HfO2/SiO2 on Si(110), Hf atom (bonded to 5 O at 2.00 to 2.18 Å and 1 H at 2.04 Å; bonded to the added H; 4.0 Å into the amorphous HfO2 from the SiO2/HfO2 interface nearest the channel's lower face) at interstitial H (charge -1; 3.7 Å into the amorphous HfO2 from the SiO2/HfO2 interface nearest the channel's lower face) in a stack by PBEsol ΔSCF on HSE06 geometries (remark: atoms' shifts narrowly missed their lab check; one small model of the interface; includes a wider rearrangement of the stack; a final state kept from drawing electrons into an empty level; the frozen core made Hf's shifts 21% too large in test molecules) => Hf 4f BE shift (reference: mean peak position inside the amorphous HfO2, defect absent) -0.22 eV, initial-state Hf 4f CLS vs. the mean line of the defect-free a-HfO2 interior -0.14 eV, Hf 4f CLS, screening part (ref. mean line inside defect-free a-HfO2) -0.08 eV
amorphous HfO2/amorphous SiO2 heterostructure, Hf atom (bonded to 5 O at 1.93 to 2.19 Å and 1 H at 2.32 Å; bonded to the added H; 1.4 Å into the amorphous HfO2 from the interface) at an O vacancy with added H (charge +1; at the interface) in a stack by r2SCAN ΔSCF on HSE06 geometries (remark: atoms' shifts narrowly missed their lab check; one small model of the interface; the frozen core made Hf's shifts 21% too large in test molecules) => Hf 4f BE shift (reference: mean peak position inside the amorphous HfO2, defect absent) 0.25 eV
ordered Hf0.5Zr0.5O2 (Pc, #7), substitutional yttrium impurity at the hafnium site neighboring a substitutional carbon impurity at the oxygen site (Y_Hf–C_O), polar orthorhombic phase, Hf and Zr in alternate (001) planes, charge -1, on the O site with 2 Hf at 2.12 to 2.24 Å and 2 Zr at 2.15 to 2.26 Å, atom: Hf with 6 O at 2.04 to 2.22 Å and 1 C at 2.12 Å, 2.1 Å from the defect by r2SCAN ΔSCF (remark: such values missed their lab check, which had only other elements; the frozen core may make Hf's shifts 10 to 20% too large) => Hf 4f core-electron binding energy shift (ΔCEBE) relative to the pristine lattice -1.00 eV, initial-state term of ΔE_B(Hf 4f) (defective minus perfect crystal) -0.76 eV, final-state relaxation contribution to the Hf 4f BE shift from the perfect-lattice value -0.24 eV